Calculated properties

With PBEsol on HSE06 geometries, we obtain for K on Ga's site in wurtzite GaN in P63mc (charge -1, spin 1/2, about Cs symmetry, nucleus: Ga with 4 N at 1.94 to 1.98 Å, 4.95 Å from the atom with the most spin) a C$_Q$(⁶⁹Ga) of 3.91 MHz and a net spin within the atom's Voronoi cell of 0.000 electrons.